compound & space group & functional & result \\
\hline
Cu$_3$LaSi$_2$ & C2/m & r2SCAN & reflectance (λ = 450 nm) 50 %; reflectance (λ = 550 nm) 49 %; reflectance (λ = 633 nm) 50 %; reflectance (λ = 650 nm) 50 % \\
Sr7CaTi8O24 & Pm-3m & r2SCAN & volume 11.9 A^3/atom \\